Computed values

BaSrHfTiO6 (F-43m) | DFT-PBE (remark: doubtful: the cell and its end members may not have kept one structure) | mixing enthalpy with respect to I4mm BaSrTi₂O₆ and I4mm BaSrHf₂O₆ 4.987 meV per atom